Formula, System, Functional, Remark, Height-matched single-line IR intensity gained per simulation cell [km/mol]
α-cristobalite SiO2(101) surface with 4.9 NH2/nm², "gain peak (mostly the symmetric N-H stretch of NH2 bonded to Hf and Si) in the infrared difference spectrum (after less before, reacting groups only, field normal to the surface, 20 cm-1 line width) of the step N-H* + HfCl4 → N-HfCl3* + HCl, in-plane cell area of 1.6 nm²", r2SCAN+rVV10, not checked against measurements; one of several forms of this termination; the product may have lower forms, 1.0
otherwise H-covered Si(110), "gain peak (mostly the Si-H stretch of SiH3 bonded to Si) in the infrared difference spectrum (after less before, reacting groups only, field normal to the surface, 20 cm-1 line width) of the step SiH4(g) → SiH3* + H* (at two bonded surface atoms (bare Si and bare Si)), 1.3 nm² cell", r2SCAN+rVV10, "not checked against measurements; this method's intensities are noisy on Si and Ge, and weak ones by twofold or more; the product may have lower forms", 27
bare monoclinic HfO2(-111), "gain peak (mostly the antisymmetric deformation of CH3 bonded to N; the higher in wavenumber of 2 such) in the infrared difference spectrum (after less before, reacting groups only, field normal to the surface, 20 cm-1 line width) of the step SiMe3(NMe2) → SiMe3* + NMe2*, 1.3 nm² cell", r2SCAN+rVV10, not checked against measurements; the product may have lower forms, 3.5
(0001) face of beta-Si3N4 carrying 6.0 NH2 sites and 6.0 NH sites per nm², "gain peak (mostly the free N-H stretch of hydrogen-bonded NH2 bonded to Hf and Si) in the infrared difference spectrum (after less before, reacting groups only, field normal to the surface, 20 cm-1 line width) of the step N-HfCl3* + NH3 → N-HfCl2(NH2)* + HCl (earlier: HfCl4 binds at N-H and loses Cl as HCl), in-plane cell area of 1.5 nm²", r2SCAN+rVV10, not checked against measurements; the product may have lower forms, 14